Simulation summary

According to r2SCAN on HSE06 geometries, In incorporated on the Hf sublattice next to a vacancy on the O sublattice (In(Hf)–V(O)) in baddeleyite-type HfO2 (charge 0, spin 1/2, on the O site with 3 Hf at a mean 2.08 Å, about C1 symmetry, nucleus: Hf with 6 O at 1.99 to 2.22 Å, 3.26 Å from the atom with the most spin) (remark: this charge is never the stable one; the isotropic part lacks core polarization) has an isotropic hyperfine coupling constant of ¹⁷⁷Hf of 54.8 MHz and a dipolar ¹⁷⁷Hf hyperfine coupling constant T (A∥ = a_iso + 2T) of 5.23 MHz.